First-principles data

Tl2CO3 [C2/m], (001) surface, 19.2 Å film / DFT-LDA (remark: doubtful: it includes the strain energy of another functional's geometry) / surface energy: 0.18 J/m2
SrMg2Pt [R3m], (11-20) surface, 13.8 Å film / optB88-vdW (remark: doubtful: it includes the strain energy of another functional's geometry) / surface energy: 0.77 J/m2
monoclinic Pt<sub>2</sub>Cu<sub>5</sub> [C2/c], (001) face, d<sub>slab</sub> = 13.6 Å / PET-OMat-S (machine-learned potential) / surface energy: 1.86 J/m2
tetragonal ordered In<sub>0.5</sub>Ga<sub>0.5</sub>As [P-4m2], (100) face, d<sub>slab</sub> = 14.5 Å / HSE06 hybrid DFT / surface energy: 0.57 J/m2
hexagonal Zr<sub>6</sub>SnBi<sub>2</sub> [P-62m], (10-10) face, d<sub>slab</sub> = 13.3 Å / SOGGA (remark: doubtful: it includes the strain energy of another functional's geometry) / surface energy: 1.54 J/m2
tetragonal FePt<sub>2</sub> [I4/mmm], (001) face, d<sub>slab</sub> = 17.0 Å / MS-B86bl (remark: doubtful: it includes the strain energy of another functional's geometry) / surface energy: 1.67 J/m2
rhombohedral Rh<sub>2</sub>AgSn<sub>4</sub> [R-3m], (10-11) face, d<sub>slab</sub> = 10.9 Å / TM (remark: doubtful: it includes the strain energy of another functional's geometry) / surface energy: 1.09 J/m2
monoclinic MgCu<sub>2</sub>SiSe<sub>3</sub>Te [Cm], (010) face, d<sub>slab</sub> = 4.1 Å / r2SCAN+SOC / surface energy: 0.44 J/m2
tetragonal Mn<sub>3</sub>Co [P4/mmm], (110) face, d<sub>slab</sub> = 7.9 Å / DFT (PBEsol) (remark: doubtful) / surface energy: 2.63 J/m2
Cs2PbF6 [P-3m1], (10-10) surface, 11.1 Å film / DFT (PBEsol) / surface energy: 0.15 J/m2
cubic VRhSb [F-43m], (110) face, d<sub>slab</sub> = 10.6 Å / DFT-LDA (remark: doubtful: it includes the strain energy of another functional's geometry) / surface energy: 1.58 J/m2
LaCuIn2 [Cmcm], (110) surface, 8.3 Å film / r2SCAN+SOC / surface energy: 1.03 J/m2
orthorhombic TaW<sub>2</sub>B<sub>4</sub> [Immm], (010) face, d<sub>slab</sub> = 8.0 Å / rev-vdW-DF2 (remark: doubtful: it includes the strain energy of another functional's geometry) / surface energy: 3.74 J/m2
BaMgS2 [Pnma], (100) surface, 7.1 Å film / HSE06 hybrid DFT / surface energy: 0.55 J/m2
orthorhombic Mg<sub>5</sub>Sb [Cmmm], (100) face, d<sub>slab</sub> = 6.6 Å / r2SCAN meta-GGA / surface energy: 0.65 J/m2
triclinic lithium cadmium borate (LiCdBO<sub>3</sub>) [P-1], (001) face, d<sub>slab</sub> = 16.5 Å / rVV10 (remark: doubtful: it includes the strain energy of another functional's geometry) / surface energy: 0.50 J/m2
Hf5Zn [P4/mmm], (110) surface, 8.9 Å film / HSE06 hybrid DFT (remark: doubtful: it includes the strain energy of another functional's geometry) / surface energy: 1.78 J/m2
tetragonal Sr<sub>5</sub>O<sub>4</sub> [I4/m], (001) face, d<sub>slab</sub> = 10.4 Å / SevenNet-0 (machine-learned potential) / surface energy: 0.12 J/m2
orthorhombic Zn<sub>2</sub>CdS<sub>3</sub> [Cmc2<sub>1</sub>], (110) face, d<sub>slab</sub> = 17.5 Å / DFT (PBEsol) / surface energy: 0.45 J/m2
cubic titanium diselenide (TiSe<sub>2</sub>) [Fd-3m], (001) face, d<sub>slab</sub> = 12.6 Å / PET-MAD-S 1.6+D3(BJ) (machine-learned potential) / surface energy: 0.65 J/m2
hexagonal CaNbB<sub>4</sub> [P6/mmm], (11-20) face, d<sub>slab</sub> = 6.2 Å / HSE06 hybrid DFT (remark: doubtful: it includes the strain energy of another functional's geometry) / surface energy: 2.73 J/m2
tetragonal Fe<sub>4</sub>Al<sub>3</sub> [I4/mmm], (001) face, d<sub>slab</sub> = 9.8 Å / MACE-MPA-0 (machine-learned potential) / surface energy: 1.28 J/m2
monoclinic Hf<sub>3</sub>Zr<sub>2</sub>N<sub>4</sub> [C2/m], (110) face, d<sub>slab</sub> = 6.0 Å / DFT (PBEsol) / surface energy: 2.86 J/m2
Sr2CaGa2Ge2 [Immm], (010) surface, 11.6 Å film / r2SCAN+SOC (remark: doubtful: it includes the strain energy of another functional's geometry) / surface energy: 0.95 J/m2
tetragonal BaCaSb [P4/nmm], (100) face, d<sub>slab</sub> = 9.9 Å / r2SCAN meta-GGA / surface energy: 0.44 J/m2
orthorhombic LaBi<sub>2</sub>Sb<sub>2</sub> [Cmcm], (110) face, d<sub>slab</sub> = 8.8 Å / DFT-LDA (remark: doubtful: it includes the strain energy of another functional's geometry) / surface energy: 0.64 J/m2
Ru3Rh3Co [R3m], (11-20) surface, 4.0 Å film / MACE-MPA-0 (machine-learned potential) / surface energy: 2.50 J/m2
NiAs-type barium oxide [P6<sub>3</sub>/mmc], (11-20) face, d<sub>slab</sub> = 3.7 Å / r2SCAN meta-GGA / surface energy: 0.40 J/m2
rhombohedral nickel(II) telluride (NiTe) [R3m], (11-20) face, d<sub>slab</sub> = 10.3 Å / r2SCAN meta-GGA / surface energy: 0.51 J/m2
tetragonal AgIn<sub>5</sub>Sb [I4mm], (100) face, d<sub>slab</sub> = 8.2 Å / DFT (PBEsol) (remark: doubtful: the cells may differ in a second way, such as a distortion that only some of them made, so their differences needn't come from the stated change) / surface energy: 0.49 J/m2
tetragonal Ti<sub>2</sub>V<sub>2</sub>Mn [I4/mmm], (110) face, d<sub>slab</sub> = 6.4 Å / r2SCAN+rVV10 (remark: doubtful: it includes the strain energy of another functional's geometry) / surface energy: 2.34 J/m2
tetragonal WMo<sub>2</sub>O<sub>6</sub> [P4<sub>2</sub>/mnm], (100) face, d<sub>slab</sub> = 4.9 Å / PET-MAD-S 1.6 (machine-learned potential) / surface energy: 1.57 J/m2